Simulation summary

Crystal & Space group & Functional & E$_f$ [eV/atom] \\
\hline
Rh-Ni compound RhNi$_3$ & I4/mmm & PBEsol & 0.0 \\